Simulation summary

trigonal Ag$_{2}$Al$_{3}$Co (P3m1, #156), neutral V$_{\mathrm{Ag}}$ defect (next to 6 Ag, 3 Al and 3 Co), simulation box of 24 atoms by DFT (PBEsol) -> D(E) averaged from about 0.4 eV below to about 0.4 eV above E$_{F}$ 0.585 states/eV per atom, spin polarization near the Fermi level -15.67 %, total spin magnetic moment of the cell 3.683 μB, largest local magnetic moment (spin contribution) 1.008 μB
C15 HfV$_{2}$ by r2SCAN+rVV10 (remark: doubtful) -> D(E) averaged from about 0.4 eV below to about 0.4 eV above E$_{F}$ 1.819 states/eV per atom
NbWSe4 (P-6m2) by r2SCAN+rVV10 -> D(E) averaged from about 0.4 eV below to about 0.4 eV above E$_{F}$ 0.374 states/eV per atom
FeB-type hafnium monosilicide, Nb$_{\mathrm{Hf}}$ defect, with 12.5% niobium by DFT (PBE) -> D(E) averaged from about 0.4 eV below to about 0.4 eV above E$_{F}$ 0.322 states/eV per atom
monoclinic CHf$_{3}$N$_{5}$Zr$_{3}$ (Cm, #8), neutral C$_{\mathrm{N}}$ defect (site 5 of 5), simulation box of 36 atoms by DFT (PBE) -> D(E) averaged from about 0.4 eV below to about 0.4 eV above E$_{F}$ 0.264 states/eV per atom
TaNbC2 (Pmma) by r2SCAN meta-GGA -> D(E) averaged from about 0.4 eV below to about 0.4 eV above E$_{F}$ 0.363 states/eV per atom
Sn2GeSi (P3m1) by DFT (PBE) -> D(E) averaged from about 0.4 eV below to about 0.4 eV above E$_{F}$ 0.261 states/eV per atom
tetragonal hafnium(IV) carbide (I4/mmm, #139), Sc$_{\mathrm{Hf}}$ defect, doped with 25% scandium and biaxially strained by +0.5% in the (001) plane by DFT (PBEsol) -> D(E) averaged from about 0.4 eV below to about 0.4 eV above E$_{F}$ 0.266 states/eV per atom
rhombohedral C$_{5}$Si$_{3}$Ta$_{2}$ (R3m, #160), Ga$_{\mathrm{Si}}$ defect (site 3 of 3), with 16.7% gallium by DFT (PBEsol) -> D(E) averaged from about 0.4 eV below to about 0.4 eV above E$_{F}$ 0.268 states/eV per atom
HfTiBN (R3m) by DFT (PBEsol) -> D(E) averaged from about 0.4 eV below to about 0.4 eV above E$_{F}$ 0.241 states/eV per atom
trigonal P$_{4}$Ta$_{2}$VW (P3m1, #156) by MS2 -> D(E) averaged from about 0.4 eV below to about 0.4 eV above E$_{F}$ 0.304 states/eV per atom
HfTaSi4 (F222) by WC -> D(E) averaged from about 0.4 eV below to about 0.4 eV above E$_{F}$ 0.247 states/eV per atom